Computed values

Si3N4 (amorphous), reaction Si-N + HF → Si-F + H-N of one molecule with one Si-N bond, one scissile bond of 1.63 Å selected for a low-lying transition state, with 4 N around the target Si and 2 Si around the leaving N, whose other bond is at 113° to it
functional: rev-vdW-DF2 on r2SCAN+rVV10 geometries
remark: the same calculation in r2SCAN+rVV10 missed its lab check on reaction energies; a learned potential made the glass; the molecule splits at another bond first; the attacked bond doesn't fully break
reaction energy (from the free gas and the empty glass, negative if favourable): -0.91 eV

RhAl in Pm-3m, slip by 1/2[1-11] on (110), under 3% compressive strain along the plane's normal, counting the work against that constant stress
functional: LDA on r2SCAN geometries
remark: not checked against measurements
fault energy after the whole slip (relaxed only along the normal): 1686 mJ/m²

non-crystalline SiO2 with 4.1 surface OH per nm², reaction O-H* + SiH(NMe2)3 → O-SiH(NMe2)2* + HNMe2 (first ligand exchange), surface cell area 1.45 nm²
functional: HSE06-D3(BJ)//r2SCAN+rVV10
remark: not checked against measurements; one patch of a glass that a learned potential made
adsorption energy before reaction (negative if bound): -1.34 eV
reaction energy (from the separated reactants to the separated products): -1.05 eV
reaction energy (from the separated reactants to the separated products, at the best site found): -1.47 eV
reaction energy (from the separated reactants to the adsorbed products, before desorption): -1.28 eV
desorption energy of the gaseous product: 0.24 eV

gas-phase dissociation Ru(PhEt)(C4H6)⁺ → Ru(C4H6)⁺ + PhEt, PhEt: ethylbenzene, ligand: butadiene
functional: ωB97M-V//ωB97X-D3(BJ)
remark: not checked against measurements
dissociation energy at 0 K: 3.24 eV

reaction Sc(acac)3(g) + 6 Al(CH3CH(CH2)CH3)3(g) → Al3Sc(s) + 3 Al(CH3CH(CH2)CH3)2(acac)(g) + 6 CH3CH(CH3)CH3(g) + 6 CH3C(CH2)CH3(g), acac: acetylacetonate
functional: rev-vdW-DF2
remark: this method missed its lab check, putting depositions too far uphill
electronic reaction energy: -2.06 eV
reaction free energy with each gas at 1 bar (200 °C): -7.81 eV
reaction free energy with each gas at 1 bar (300 °C): -8.95 eV
reaction free energy with each gas at 1 bar (400 °C): -10.06 eV

gaseous Ge(OH)⁻, triplet, anion of: hydroxogermanium
functional: ωB97X-D3(BJ)
Hirshfeld charge on the Ge atom: -0.65 e
Hirshfeld charge on the hydroxo ligand: -0.35 e
Hirshfeld spin population on the Ge atom: 1.85
Hirshfeld spin population on the hydroxo ligand: 0.14

gas-phase reaction ZnBr2 + H2S → ZnBr(SH) + HBr
functional: transition-state theory on r2SCAN-D4//PBE0-D3(BJ)
remark: not checked against measurements; the saddle lies below the separated products; the barrier from the reactants' complex may be much higher
log10 of the rate per molecule in s⁻¹ under 100 Pa of the co-reactant (200 °C): 1.0
log10 of the rate per molecule in s⁻¹ under 100 Pa of the co-reactant (300 °C): 1.5
log10 of the rate per molecule in s⁻¹ under 100 Pa of the co-reactant (400 °C): 1.9

gas-phase dissociative ionization e⁻ + ZnCl2(thf) → ZnCl2 + THF⁺ + 2 e⁻, thf: tetrahydrofuran
functional: PBE0-D3(BJ)//ωB97X-D3(BJ)
remark: not checked against measurements
thermochemical threshold energy at 0 K: 9.82 eV

isolated system of one neutral technetium atom and one neutral cadmium atom, lowest-energy state found, μ > 0 for Cd(δ+) polarity
functional: scalar-relativistic r2SCAN
dipole moment (1.4 Å apart): -3.48 D
dipole moment (1.5 Å apart): -3.22 D
dipole moment (1.6 Å apart): -2.27 D
dipole moment (1.8 Å apart): -1.81 D
dipole moment (2 Å apart): -1.37 D
dipole moment (2.2 Å apart): -0.37 D

gaseous RhI(CO)3⁺, doublet, cation of: tricarbonyliodorhodium
functional: ωB97X-D3(BJ)
Rh-I distance: 2.519 Å
shortest Rh-C distance (center to ligand): 1.972 Å
longest Rh-C distance (center to ligand): 1.977 Å
smallest C-Rh-C angle: 93 degrees
largest C-Rh-C angle: 173 degrees
smallest C-Rh-I angle: 87 degrees

amorphous In-Zn oxide (In:Zn = 1:3), Zn atom (bonded to 4 O; to 5 O without the defect; 2.67 Å from the defect) at an O vacancy (charge +2; the missing O was bonded to 1 In and 3 Zn; nearest metals Zn at 1.9 Å, In at 2.6 Å, Zn at 2.7 Å, Zn at 2.7 Å and Zn at 3.1 Å)
functional: r2SCAN
remark: not checked against measurements; a learned potential made the glass; without the cell's charged background, about 0.2 eV higher per unit of positive charge; with the core hole its sign may differ
initial-state Zn 1s binding-energy shift (relative to its element's mean in the defect-free film): 0.48 eV
initial-state Zn 1s binding-energy shift (relative to the same atom without the defect): 0.55 eV

reaction of [In(H2O)6]³⁺ with HS⁻ in water to give [In(HS)(H2O)5]²⁺ and H2O, ligand, in any protonation state: sulfide
functional: r2SCAN-D4/SMD//B3LYP-D4 with 12 explicit outer waters
remark: the same calculation in ωB97M-V/SMD missed its lab check; the method's mean absolute error on like measurements is 1.9 log units
log10 of the binding constant at 25 °C: 9.4

aqueous-phase reaction of Zn(OH)(OSn(OH)3)(H2O)2 with H2O to give Sn(OH)4 and Zn(OH)2(H2O)2, 1 mol dm⁻³ in pure water, undissociated forms, no explicit solvent
functional: ωB97M-V/SMD//B3LYP-D4
remark: checked against only a few measurements
Gibbs energy of reaction at 25 °C: -2.0 kJ/mol
electronic energy of reaction: 42.7 kJ/mol

S substituting for W at the (112)[1-10] symmetric tilt grain boundary in C11b WSi2, one solute atom per 0.82 nm²
functional: PBEsol
remark: not checked against measurements
Rice-Wang change in the work of separation per solute atom (negative if embrittling) (solute at its most stable site on either fracture surface): -2.82 eV

gaseous GeCl(NH2), name: amidochlorogermanium
functional: ωB97X-D3(BJ)
Hirshfeld charge on the Ge atom: 0.31 e
Hirshfeld charge on the Cl atom: -0.23 e
Hirshfeld charge on the amido ligand: -0.08 e

amorphous InGaZnO_x (In/Ga/Zn molar ratio 2/1/1), Zn atom (bonded to 4 O at 1.90 to 2.08 Å), defect-free, melt-quenched sample 3
functional: HSE06 on r2SCAN geometries
remark: such values missed their lab check; a learned potential made the glass
quadrupole coupling C_Q of ⁶⁷Zn: -25.4 MHz

surface of amorphous HfO2, initially clean, with HCl adsorbed at an areal density of 10.0 nm⁻², removal of one surface atom as H2O(g), surface unit cell of 1.20 nm²
functional: RPBE//r2SCAN+rVV10
remark: not checked against measurements; a rebuilt layer, which a real surface needn't reach; an upper bound; one patch of a glass that a learned potential made
removal energy (at the easiest site found, with any ligands taken from the surface): 0.23 eV

wurtzite GaN in P63mc, #186, substitutional Fe on the Ga site (Fe_Ga), charge -1, spin 2, about Cs symmetry, nucleus: Ga with 4 N at 1.91 to 1.96 Å, 3.17 Å from the atom with the most spin, mean of 2 alike
functional: r2SCAN on HSE06 geometries
quadrupole coupling eQVzz/h of ⁶⁹Ga: -11.7 MHz
net spin on the atom (in its Voronoi cell): 0.009 electrons

adsorbate-free Ta(110) surface, ordered monolayer of the thiol C2H6S (R-SH → RS* + ½ H2, R = ethyl), packing density 5.21 molecules/nm², 2 per supercell
functional: r2SCAN+rVV10 on rev-vdW-DF2 geometries
remark: this kind of calculation missed its lab check; such changes were mostly too negative
change in work function on coating: -2.70 eV

LiAg2Al in Fm-3m
functional: PBEsol + Boltzmann transport with electron-phonon scattering
remark: the same calculation in r2SCAN missed its lab check on Hall coefficients for a constant mean free path
ordinary weak-field Hall coefficient at 295 K (negative if electron-like): 0.576 ×10⁻¹⁰ m³/C
phonon-limited Hall mobility at 295 K: 13 cm²/(V s)

4H-SiC in P63mc, #186, interstitial B atom (B_i), 4H structure, charge state +3, defect density 1e20 cm^-3, 300 K, BTE-RTA, electron-phonon scattering not included
functional: HSE06 (partly with r2SCAN force constants) + T-matrix and Boltzmann transport
remark: the same calculation in r2SCAN missed its lab check on dopants that give free carriers; the defect's scattering is probably a little low; from a small supercell, whose images affect the defect strongly
phonon frequency (below which 50% of the heat is carried): 4.1 THz
phonon mean free path (below which 50% of the heat is carried): 1200 nm

reaction CH2CH(CH)O* + O* → CH2CH(C)O* + OH* on the Mo(111) surface
functional: rev-vdW-DF2
remark: not checked against measurements
reaction energy (each species adsorbed separately): -0.11 eV

isolated system of one neutral chlorine atom and one neutral vanadium atom, lowest electronic state obtained, classical binary collision, repulsive part of the potential only, energy in the centre-of-mass frame
functional: scalar-relativistic LDA
remark: not checked against measurements
momentum-transfer cross section (at 100 eV): 3.12 Å²
momentum-transfer cross section (at 300 eV): 1.87 Å²
momentum-transfer cross section (at 1000 eV): 0.912 Å²
momentum-transfer cross section (at 3000 eV): 0.412 Å²

non-crystalline Al2O3 with 7.2 surface OH groups per square nanometer, reaction MoCl5 → MoCl4* + Cl* at a full inhibitor layer of methanesulfonic acid (bound by MeSO3H + OH* → CH3SO3* + H2O; 3.6 per nm²), supercell area 1.11 nm², p_gas = 10 Pa
functional: transition-state theory on rev-vdW-DF2//r2SCAN+rVV10
remark: not checked against measurements; one patch of a glass that a learned potential made; the slab has a lower form; with estimated vibrations
log10 of the rate constant of the reaction from the adsorbed state in s⁻¹ (400 °C): -7.2

Ta dopant at the coincidence-matched Ru(0001)–Ti(0001) heterointerface, areal solute density 1/1.01 nm⁻², commensurate 16:13 surface cells, θ = 13.9°, ε(Ti) = 2.2%, 2.2%
functional: r2SCAN
remark: not checked against measurements; an idealized interface, with no sites tried inside the Ti; the conductor would break within itself first
free-surface segregation energy from a substitutional site in bulk Ru (negative if bound) (solute on the Ti fracture surface): 2.95 eV

Rh in Fm-3m, #225, Rh vacancy (v_Rh) diffusion, host-atom diffusion
functional: r2SCAN
activation energy of diffusion with equilibrium vacancies: 3.72 eV

Nb in Im-3m, #229, shear plane (110), shear direction [1-11], remaining stresses zero
functional: r2SCAN
remark: not checked against measurements; the structure may change to another form before the highest stress
engineering shear strain at the peak stress: 21 %

the gas-phase dissociation Zn(CH2SiMe3)Cl → ZnCl + CH2SiMe3
functional: r2SCAN-D4//ωB97X-D3(BJ)
remark: not checked against measurements
bond dissociation energy at 0 K: 3.06 eV

F occupying the oxygen site in amorphous 5:1:3 In-Ga-Zn oxide, O site with d(O–Ga) = 1.85 Å and d(O–Zn) = 1.94, 1.95 Å in the defect-free cell, ε_F at CBM, μ = ½E(F2) and ½E(O2)
functional: HSE06 (relaxed in HSE06)
remark: a learned potential made the glass; not checked against measurements; one site in one model
formation energy (charge +1): -0.50 eV
formation energy (charge -1): 0.64 eV

gaseous Sr(C5Me5), name: (pentamethylcyclopentadienyl)strontium
functional: binary-encounter-Bethe (BEB) theory on Hartree-Fock orbitals with an ωB97M-V threshold
remark: not checked against measurements
total electron-impact ionization cross section at 50 eV: 28.8 Å²
total electron-impact ionization cross section at 70 eV: 29.3 Å²
total electron-impact ionization cross section at 100 eV: 27.7 Å²
total electron-impact ionization cross section at 200 eV: 21.2 Å²
total electron-impact ionization cross section at 500 eV: 12.1 Å²
total electron-impact ionization cross section at 1000 eV: 7.28 Å²

one In atom on substrate-free monolayer 1H-MoTe2 with an isolated O_Te point defect in the top Te sublayer
functional: r2SCAN+rVV10
remark: this method missed its lab check
binding energy (at its deepest site, against the free atom, positive if bound): 2.08 eV
energy relative to the free atom (at the transition state for passing through): 1.33 eV
energy relative to bulk In (at its deepest site): 0.56 eV
energy relative to bulk In (at the transition state for passing through): 3.98 eV
energy relative to an adatom on the pristine sheet (at its deepest site): -0.82 eV
energy relative to an adatom on the pristine sheet (at the transition state for passing through): 2.60 eV

Ge in Fd-3m, #227, under uniaxial strain perpendicular to (110), in-plane lattice parameters fixed
functional: RPBE
true tensile stress (at 18% tensile strain): 11.3 GPa
true tensile stress (at 21% tensile strain): 11.7 GPa
true tensile stress (at 24% tensile strain): 11.9 GPa
true tensile stress (at 27% tensile strain): 11.8 GPa
true tensile stress (at 30% tensile strain): 11.4 GPa